DFT results

[r2SCAN meta-GGA] Br2CuK [No. 205], no spin: modulus of rigidity = 4 GPa, tensile modulus = 10 GPa
[HSE06 hybrid DFT] Cs4BSe2I3 [P2/m]: theoretical smallest valence-to-conduction band separation at the same k-point = 4.17 eV